[r2SCAN+rVV10 with PBEsol's Born charges and ε∞] rutile-structured TiO2 with 2 lanthanum substituted for titanium and 2 interstitially incorporated lithium per 8 formula units, lowest arrangement found, stress-free, space group Ima2, the ideal rutile cell's axes a ≤ b, single domain at 0 K and fixed strain (remark: this method missed its lab check; the cell is polar, so this may be a frozen ferroelectric's response; undoped rutile TiO2 comes out much too soft): average total (electronic + ionic) dielectric constant = 30.0, static dielectric tensor component εaa = 34.7, static εr along b = 34.7, total (ionic + electronic) dielectric constant in the c direction = 20.8
[r2SCAN+rVV10//rev-vdW-DF2] CNH2* → NH2* + C* on Hf/N-terminated HfN(100) (remark: the same calculation in rev-vdW-DF2 missed its lab check; the program warned about an electronic state): activation energy from the adsorbed reactant = 0.51 eV